DFT results

When a surface Hf atom (bonded to 6 O, and to O of the adsorbate; 1.8 Å below the adsorbate-free surface's top heavy atom) beside intact adsorbed BuOH on HfO2(-111) (monoclinic, hydroxylated, 2.3 terminal OH nm⁻² + 2.3 bridging OH nm⁻²) (adsorption density 0.76 nm⁻²) is calculated with r2SCAN+rVV10, the d_min(Hf–O) is 2.06 Å, the longest Hf–O bond length is 2.26 Å and the surface–adsorbate Hf–O bond length is 2.26 Å.